Computed values

crystal; system; theory; remark; result
amorphous Ga-Zn oxide (Ga:Zn = 1:2); "Zn atom (bonded to 3 O and 1 H; to 4 O without the defect; 1.76 Å from the defect) at an O vacancy holding one H (charge +1; as H on metal; the missing O was bonded to 1 Ga and 2 Zn; nearest metals Ga at 1.7 Å, Zn at 1.9 Å, Zn at 3.3 Å, Zn at 3.3 Å and Ga at 3.3 Å)"; HSE06 on r2SCAN geometries; "such values missed their lab check; a learned potential made the glass"; ⁶⁷Zn NQCC (C_Q) 16.1 MHz
amorphous ternary oxide containing gallium and zinc in a mole ratio of 2 to 1; Zn atom (bonded to 4 O at 1.90 to 2.15 Å), defect-free, melt-quenched sample 3; r2SCAN; "such values missed their lab check; a learned potential made the glass; the sign means little, as η is near 1"; "⁶⁷Zn NQCC (C_Q) 21.0 MHz; electric-field-gradient (EFG) asymmetry η 0.90"